formula; space group; case; functional; result
orthorhombic NpPt(010) surface; Cmcm; t_film = 5.1 Å; PET-OMat-S (machine-learned potential); surface energy per unit area 0.87 J/m²
orthorhombic WPd4Au; Pmmm; -; SevenNet-0 (machine-learned potential); minimum optical phonon frequency ω_min at the Γ point (imaginary modes negative) 41.37 cm⁻¹
hexagonal AuCu2Sn3; P63/mmc; -; BEEF-vdW; DOS within ~0.4 eV of EF 0.361 states/eV per atom
rhombohedral Pd; R-3m; -; PBEsol+DMFT; "largest long-lived d-shell local moment in the paramagnetic state 0.140 μ_B; largest instantaneous d-shell magnetic moment 0.736 μ_B; quasiparticle mass enhancement factor m*/mb 1.303"